Computed values

Task: estimate the DFT-LDA result for In<sub>2</sub>Al<sub>2</sub>PSb<sub>3</sub> (R3m) (-3% biaxial strain in the (0001) plane, other dimensions held).
Answer: theoretical band gap 0.00 eV

Q: What does HSE06 hybrid DFT give for Mg3Zn3GeO8 (C2/m)?
A: The theoretical band gap is 3.94 eV.

Q: What does HISS give for BaScSiF (P4/nmm)?
A: The theoretical band gap is 1.52 eV.

Task: estimate the r2SCANh result for Hg4ZnS4Te (Imm2) (on the lattice of Cd4ZnS4Te).
Answer: theoretical band gap 0.22 eV